[SG4] Pb2CdZnP3As in P1, triclinic: density of states within about 0.2 eV of the Fermi level = 0.040 states/eV per atom
[LDA (VWN)] CdAl3N in Pm-3m, on the lattice of CdSc3N: density of states within about 0.2 eV of the Fermi level = 0.511 states/eV per atom
[PBEsol] SrMgF2 in R-3m, rhombohedral: density of states within about 0.2 eV of the Fermi level = 0.280 states/eV per atom, mean Fermi velocity = 5.733 10⁵ m/s, shear modulus (Hill average) = 8.89 GPa, Young's modulus (Hill average) = 25.03 GPa, elastic constant C11 = 49.59 GPa, elastic constant C12 = 46.18 GPa
[r2SCAN] Ca2GaGe in Amm2: density of states within about 0.2 eV of the Fermi level = 0.269 states/eV per atom, mean Fermi velocity = 4.752 10⁵ m/s, Drude plasma energy (mean over directions) = 2.600 eV, resistivity times mean free path, ρλ (mean over directions) = 38.18 10⁻¹⁶ Ω m²
[SOGGA11] Al2CuPtIr2 in C2, monoclinic: density of states within about 0.2 eV of the Fermi level = 0.481 states/eV per atom
[rev-vdW-DF2] Nb8Cr in I4/mmm: density of states within about 0.2 eV of the Fermi level = 1.380 states/eV per atom
[r2SCAN+rVV10] Ti3RePt2 in P4/mmm: density of states within about 0.2 eV of the Fermi level = 0.854 states/eV per atom
[r2SCAN+rVV10] CdTi2 in I4/mmm, tetragonal: density of states within about 0.2 eV of the Fermi level = 0.560 states/eV per atom, mean Fermi velocity = 2.994 10⁵ m/s
[r2SCAN] TiHf2N2 in R-3m, rhombohedral (remark: doubtful: the average over energy may be far from the value at the Fermi level itself, and can even change the other way): density of states within about 0.2 eV of the Fermi level = 0.399 states/eV per atom
[r2SCAN+SOC] InZn2Mg4 in R-3m, rhombohedral, in the Mg4Au2In lattice: density of states within about 0.2 eV of the Fermi level = 0.352 states/eV per atom
[r2SCAN] AgTiHf in P4/nmm, tetragonal: density of states within about 0.2 eV of the Fermi level = 0.421 states/eV per atom
[r2SCAN+SOC] MgLu2 in P63/mmc, hexagonal: density of states within about 0.2 eV of the Fermi level = 1.029 states/eV per atom
[HSE06] Ta4CoSi in I422: density of states within about 0.2 eV of the Fermi level = 0.711 states/eV per atom
[HSE06] VNbN2 in Pmm2: density of states within about 0.2 eV of the Fermi level = 0.053 states/eV per atom
[WC] Cr5W3 in P4/mmm, tetragonal: density of states within about 0.2 eV of the Fermi level = 0.627 states/eV per atom
[PBEsol] Ti6InSn in Pm-3: density of states within about 0.2 eV of the Fermi level = 1.513 states/eV per atom, shear modulus (Hill average) = 47.45 GPa, Young's modulus (Hill average) = 125.9 GPa, elastic constant C11 = 209.7 GPa, elastic constant C12 = 76.60 GPa, elastic constant C44 = 37.73 GPa
[r2SCAN+D3(BJ)-ATM] Zn2CuAg in I4/mmm, tetragonal: density of states within about 0.2 eV of the Fermi level = 0.241 states/eV per atom, mean Fermi velocity = 14.09 10⁵ m/s, Drude plasma energy (mean over directions) = 9.694 eV, Drude plasma energy (in the basal plane) = 9.574 eV, Drude plasma energy (along c) = 9.928 eV, resistivity times mean free path, ρλ (mean over directions) = 7.582 10⁻¹⁶ Ω m²
[rev-vdW-DF2] CoB in Pnma: density of states within about 0.2 eV of the Fermi level = 0.217 states/eV per atom
[r2SCAN+rVV10] CdRh5 in P4/mmm, tetragonal, uniaxially strained by +2.4% along [110], zero transverse strain: density of states within about 0.2 eV of the Fermi level = 1.298 states/eV per atom, energy relative to the unstrained cell = 9.237 meV/atom, uniaxial stress, positive in tension = 8.157 GPa
[r2SCAN] In4Sc3Si2 in P-62m, hexagonal: density of states within about 0.2 eV of the Fermi level = 0.498 states/eV per atom
[LDA] C15 V2Ta, +1.6% (111) biaxial strain: density of states within about 0.2 eV of the Fermi level = 1.372 states/eV per atom, energy relative to the unstrained cell = 4.326 meV/atom, mean in-plane stress, positive in tension = 3.453 GPa
[HSE06] ZnAgMg in I4mm, tetragonal, in the MgRhZn lattice (remark: doubtful: the k-mesh, or the interpolation on it, may be too coarse): density of states within about 0.2 eV of the Fermi level = 0.232 states/eV per atom, mean Fermi velocity = 11.06 10⁵ m/s
[rVV10] RhVTa2 in P4/mmm, tetragonal: density of states within about 0.2 eV of the Fermi level = 0.905 states/eV per atom, mean Fermi velocity = 3.255 10⁵ m/s
[TPSS] MgCuCaSi2 in I-4m2, tetragonal: density of states within about 0.2 eV of the Fermi level = 0.200 states/eV per atom
[rSCAN] Nb2Si in P63/mmc, hexagonal, in the Hf2Si lattice: density of states within about 0.2 eV of the Fermi level = 0.881 states/eV per atom
[r2SCAN] NiPtCoMn in Pmmm, orthorhombic, -0.75% (001) biaxial strain: density of states within about 0.2 eV of the Fermi level = 0.521 states/eV per atom, mean Fermi velocity = 5.191 10⁵ m/s, spin polarisation near the Fermi level = -32.30 %, largest spin moment on one atom = 3.826 μB, energy relative to the unstrained cell = 0.966 meV/atom, mean in-plane stress, positive in tension = -1.612 GPa
[PBEsol] Ru2YbSi2 in I4/mmm, tetragonal: density of states within about 0.2 eV of the Fermi level = 0.291 states/eV per atom
[vdW-DF3-opt2] InPt3C in Pm-3m, cubic: density of states within about 0.2 eV of the Fermi level = 0.478 states/eV per atom
[HSE06] Pd6ZrSc in P4/mmm, tetragonal: density of states within about 0.2 eV of the Fermi level = 0.146 states/eV per atom
[LDA] GaTa3 in Pm-3n, cubic: density of states within about 0.2 eV of the Fermi level = 1.315 states/eV per atom
[HISS] InSc4B2S in P-6m2, hexagonal: density of states within about 0.2 eV of the Fermi level = 0.410 states/eV per atom
[r2SCAN] MnFe2 in Cmcm, +1.2% biaxial strain in the (100) plane: density of states within about 0.2 eV of the Fermi level = 1.171 states/eV per atom, energy relative to the unstrained cell = 5.734 meV/atom, mean in-plane stress, positive in tension = 7.311 GPa